First-principles data

When the (111) surface of antiperovskite Fe3SnC [Pm-3m] (ending in half a plane of C over Fe3Sn) is calculated with DFT (r2SCAN), the tensile surface stress τ averaged over in-plane directions is 1.7 N/m.
When the (1 1 0) surface of HfTe4 [P4/mcc] (Te-terminated, with Te and Hf beneath) is calculated with r2SCAN+rVV10, the tensile surface stress τ averaged over in-plane directions is -0.1 N/m.
When the (001) surface of Rh3Si4 [Pnma] (ending in Si over Rh) is calculated with DFT (r2SCAN), the tensile surface stress τ averaged over in-plane directions is 1.2 N/m.
We ran DFT (r2SCAN) on the (1 1 0) surface of B2 RhAl (RhAl-terminated, with RhAl beneath) and found that its tensile surface stress τ averaged over in-plane directions is 3.6 N/m.
When the (0 1 1) surface of Ag3SeF2 [Immm] (terminated by half a plane of Ag, with F beneath) is calculated with DFT (r2SCAN), the tensile surface stress τ averaged over in-plane directions is 0.0 N/m.
When the (1 0 0) surface of TiAu [P4/mmm] (terminated by half a plane of Au, with Ti beneath) is calculated with DFT (r2SCAN), the tensile surface stress τ averaged over in-plane directions is 0.8 N/m.
When the (1 0 1) surface of WGe2 [I4/mmm] (Ge-terminated, with W beneath) is calculated with DFT (r2SCAN), the tensile surface stress τ averaged over in-plane directions is 2.7 N/m.
We ran DFT (r2SCAN) on the (0 0 1) surface of n = 3 Ruddlesden-Popper Ca4Ti3O10 (O-terminated, with Ca beneath) and found that its tensile surface stress τ averaged over in-plane directions is 0.6 N/m.